{"formula": "IrRhCa", "sg": "Imma", "xc": "DFT-PBEsol", "bulk resistivity at room temperature [micro-ohm cm]": 84.1}
{"formula": "Lu3Ru3GeAs2", "sg": "P-62m", "xc": "DFT-PBEsol", "bulk resistivity at room temperature [micro-ohm cm]": 14.3}
{"formula": "CdZr3C", "sg": "Pm-3m", "xc": "DFT-PBEsol", "bulk resistivity at room temperature [micro-ohm cm]": 32.8}
{"formula": "ZrSnTe", "sg": "P4/nmm", "xc": "DFT-PBEsol", "bulk resistivity at room temperature [micro-ohm cm]": 29.9}
{"formula": "Rh2KB2", "sg": "I4/mmm", "xc": "DFT-PBEsol", "bulk resistivity at room temperature [micro-ohm cm]": 21.1}
{"formula": "Ir2LiGe", "sg": "Fm-3m", "xc": "DFT (r2SCAN)", "bulk resistivity at room temperature [micro-ohm cm]": 2.9}
{"formula": "Ga2ZnZr", "sg": "P4/mmm", "xc": "DFT (r2SCAN)", "bulk resistivity at room temperature [micro-ohm cm]": 7.7}
{"formula": "NiPo", "sg": "P63/mmc", "xc": "DFT (r2SCAN)", "bulk resistivity at room temperature [micro-ohm cm]": 12.8}
{"formula": "In5RhLa", "sg": "P4/mmm", "xc": "DFT-PBEsol", "bulk resistivity at room temperature [micro-ohm cm]": 12.7}
{"formula": "Ta2ReRu", "sg": "Fm-3m", "xc": "DFT-PBEsol", "bulk resistivity at room temperature [micro-ohm cm]": 29.3}
{"formula": "AuPd2Lu", "sg": "I4/mmm", "xc": "DFT (r2SCAN)", "bulk resistivity at room temperature [micro-ohm cm]": 7.4}
{"formula": "Li2MgIrSi", "sg": "R3m", "xc": "DFT-PBEsol", "bulk resistivity at room temperature [micro-ohm cm]": 10.9}
{"formula": "Ni2TiAl", "sg": "Fm-3m", "xc": "DFT (r2SCAN)", "bulk resistivity at room temperature [micro-ohm cm]": 41.9}
{"formula": "SnInBa", "sg": "P3m1", "xc": "DFT (r2SCAN)", "bulk resistivity at room temperature [micro-ohm cm]": 96.6}
{"formula": "ZrBe2H", "sg": "P-6m2", "xc": "DFT (r2SCAN)", "bulk resistivity at room temperature [micro-ohm cm]": 13.6}
{"formula": "LuYBi2", "sg": "R-3m", "xc": "DFT-PBEsol", "bulk resistivity at room temperature [micro-ohm cm]": 19.8}